Simulation summary

Calculations on the third TS in the Si-N bond-breaking reaction between OH⁻(aq) and the SiCN model cluster SiF3-NHSi(CH3)3 (3 further explicit waters, etchant at 1 mol/L, associative path; at this point: H transfer) with ωB97M-V/SMD//B3LYP-D4 yield a Si-N WBO (bond to leaving group) of 0.43, an IAO atomic charge at the Si centre of 1.96 e and an intrinsic atomic orbital (IAO) charge of the departing nitrogen of -0.94 e.
Calculations on the second saddle point for aqueous scission of the Si-N bond in Si(NHSiH3)(OH)2-NHSiH3 by H3PO4 in the presence of H3O⁺ (silicon nitride cluster model) (3 further explicit waters, etchant at 1 mol/L, its parts already together, associative path; at this point: Si-N breaks) with ωB97M-V/SMD//B3LYP-D4 yield a Si-N WBO (bond to leaving group) of 0.17, an IAO atomic charge at the Si centre of 1.86 e and an intrinsic atomic orbital (IAO) charge of the departing nitrogen of -0.99 e.
Calculations on the third intermediate in the aqueous cleavage of the Si-N bond of Si(NH2)3-NH2 (a cluster model of silicon nitride) by acid hydrolysis with H3O⁺ (6 further explicit waters, etchant at 1 mol/L, associative path; at this point: adduct) with ωB97M-V/SMD//B3LYP-D4 yield a Si-N WBO (bond to leaving group) of 0.46, an IAO atomic charge at the Si centre of 1.74 e, an intrinsic atomic orbital (IAO) charge of the departing nitrogen of -0.77 e and a new-bond Si–O Wiberg index of 0.72.
Calculations on the first transition state (TS1) of Si–N bond cleavage by H2O, assisted by H3PO4, in the SiF3-N(CH3)2 cluster model of SiCN in water (3 further explicit waters, etchant at 1 mol/L, associative path; at this point: Si-O forms and H transfer) with ωB97M-V/SMD//B3LYP-D4 yield a Si-N WBO (bond to leaving group) of 0.68, an IAO atomic charge at the Si centre of 2.08 e, an intrinsic atomic orbital (IAO) charge of the departing nitrogen of -0.63 e and a Wiberg index for the partially formed Si-O bond of 0.07.
With ωB97M-V/SMD//B3LYP-D4, we obtain for the third intermediate in the aqueous cleavage of the Si-N bond of Si(NHSiH3)(NH2)2-NHSiH3 (a cluster model of silicon nitride) by two HF (3 further explicit waters, etchant at 1 mol/L, its parts already together, associative path; at this point: adduct) a Si-N WBO (bond to leaving group) of 0.62, an IAO atomic charge at the Si centre of 1.79 e and an intrinsic atomic orbital (IAO) charge of the departing nitrogen of -1.16 e.
Calculations on the fifth transition state in the aqueous cleavage of the Si-N bond of Si(NH2)F2-N(SiH3)2 (a cluster model of silicon nitride) by H3PO4 with H3O⁺ (3 further explicit waters, etchant at 1 mol/L, its parts already together, associative path; at this point: Si-N breaks) with ωB97M-V/SMD//B3LYP-D4 yield a Si-N WBO (bond to leaving group) of 0.03, an IAO atomic charge at the Si centre of 1.97 e and an intrinsic atomic orbital (IAO) charge of the departing nitrogen of -1.19 e.
With ωB97M-V/SMD//B3LYP-D4, we obtain for the intermediate in the aqueous cleavage of the Si-N bond of Si(SiH3)3-NHSiH3 (a cluster model of silicon-rich nitride) by HF2⁻ (3 further explicit waters, etchant at 1 mol/L, associative path; at this point: adduct) a Si-N WBO (bond to leaving group) of 0.32, an IAO atomic charge at the Si centre of 0.51 e, an intrinsic atomic orbital (IAO) charge of the departing nitrogen of -0.98 e and a new-bond Si–F Wiberg index of 0.42.
Calculations on the first transition state for cleavage of the Si–N bond in the SiBN cluster model SiF3-NHBH2 by OH⁻ in aqueous solution (3 further explicit waters, etchant at 1 mol/L, associative path; at this point: Si-O forms and H transfer) with ωB97M-V/SMD//B3LYP-D4 yield a Si-N WBO (bond to leaving group) of 0.78, an IAO atomic charge at the Si centre of 2.07 e, an intrinsic atomic orbital (IAO) charge of the departing nitrogen of -1.02 e and a Wiberg index for the partially formed Si-O bond of 0.08.
Calculations on the first transition state in the aqueous cleavage of the Si-N bond of Si(CH3)2(NH2)-NHSiH3 (a cluster model of SiCN) by HF with HCl (3 further explicit waters, etchant at 1 mol/L, its parts already together, associative path; at this point: Si-F forms and 3 H transfers) with ωB97M-V/SMD//B3LYP-D4 yield a Si-N WBO (bond to leaving group) of 0.80, an IAO atomic charge at the Si centre of 1.59 e, an intrinsic atomic orbital (IAO) charge of the departing nitrogen of -1.15 e and a Wiberg index for the partially formed Si-F bond of 0.14.
Calculations on the intermediate in the aqueous cleavage of the Si-N bond of Si(OH)3-NH2 (a cluster model of silicon nitride) by HF2⁻ (6 further explicit waters, etchant at 1 mol/L, associative path; at this point: adduct) with ωB97M-V/SMD//B3LYP-D4 yield a Si-N WBO (bond to leaving group) of 0.42, an IAO atomic charge at the Si centre of 1.89 e, an intrinsic atomic orbital (IAO) charge of the departing nitrogen of -0.77 e and a new-bond Si–F Wiberg index of 0.49.
Calculations on the Si(NH2)3-NH2 cluster (model of Si3N4) at the intermediate of aqueous Si-N bond cleavage by H3PO4 (1 further explicit water, etchant at 1 mol/L, associative path; at this point: adduct) with ωB97M-V/SMD//B3LYP-D4 yield a Si-N WBO (bond to leaving group) of 0.44, an IAO atomic charge at the Si centre of 1.74 e, an intrinsic atomic orbital (IAO) charge of the departing nitrogen of -0.76 e and a new-bond Si–O Wiberg index of 0.64.